La$_{3}$InSiTe$_{7}$ [P6$_{3}$, no. 173]
functional: an independent-particle absorption spectrum (r2SCAN, shifted to HSE06's gap)
calculated optical absorption edge minus bandgap: 0.25 eV
birefringence at 589 nm: 0.088
RI at 589 nm: 3.97

triiron tetraoxide [P4$_{1}$, no. 76], gap: own, wavelength: 700, thickness: 300
functional: r2SCAN+U
calculated optical absorption edge minus bandgap: 0.10 eV
calculated Kane energy parameter of the lowest vertical band-to-band transition: 0.00 eV
RI at 700 nm: 2.20
birefringence at 700 nm: 0.141
experiment: Fe3O4 (magnetite, Fd-3m): refractive index = 2.42 (visible)

SrSb$_{2}$Te$_{6}$Se$_{4}$ [C222$_{1}$, no. 20], gap: HSE06, wavelength: 589, thickness: 50
functional: an independent-particle absorption spectrum (r2SCAN, shifted to HSE06's gap)
calculated optical absorption edge minus bandgap: 0.20 eV
RI at 589 nm: 4.70
birefringence at 589 nm: 0.532

Ga$_{4}$Se$_{3}$ [Pnnm, no. 58]
functional: an independent-particle absorption spectrum (r2SCAN, shifted to HSE06's gap)
calculated optical absorption edge minus bandgap: 0.04 eV
birefringence at 589 nm: 0.338
RI at 589 nm: 4.17

Cd2AsI [P3m1]
functional: an independent-particle absorption spectrum (r2SCAN+rVV10, shifted to HSE06's gap)
calculated optical absorption edge minus bandgap: 0.01 eV
birefringence at 589 nm: 0.212
RI at 589 nm: 2.76

K$_{12}$Pr$_{10}$Se$_{3}$S$_{20}$ [P2, no. 3], gap: HSE06, wavelength: 589, thickness: 500
functional: an independent-particle absorption spectrum (r2SCAN+rVV10, shifted to HSE06's gap)
remark: 4f levels left out
calculated optical absorption edge minus bandgap: 0.30 eV
RI at 589 nm: 2.37
birefringence at 589 nm: 0.371

Rb$_{2}$KTe$_{3}$ [Pbam, no. 55]
functional: an independent-particle absorption spectrum (r2SCAN+rVV10, shifted to HSE06's gap)
calculated optical absorption edge minus bandgap: 0.45 eV
birefringence at 589 nm: 0.789
RI at 589 nm: 2.50

chalcopyrite ZnSiSb$_{2}$, gap: own, wavelength: 589, thickness: 500
functional: r2SCAN meta-GGA
calculated optical absorption edge minus bandgap: 0.32 eV
calculated Kane energy parameter of the lowest vertical band-to-band transition: 5.45 eV
RI at 589 nm: 4.95
birefringence at 589 nm: 0.266